Simulation summary

r2SCAN+rVV10 predicts that SnS2 (space group P-3m1) (1T polytype, in shear on (0001) along [-1100], other stresses relaxed) (remark: the indices depend on the axes' setting, which may be turned 180° about c from the usual one) has a shear modulus (at small strain) of 9.7 GPa.